DFT-r2SCAN run on Ba2TlIn [Amm2] finished: V_zz at the Tl nucleus = 6.84 ×10²¹ V/m², Tl-site field-gradient asymmetry parameter = 0.64, V_zz at the In nucleus = 3.79 ×10²¹ V/m², In-site field-gradient asymmetry parameter = 0.76, abs(C_Q) for In = 70.7 MHz, highest ν_NQR(In) = 11.2 MHz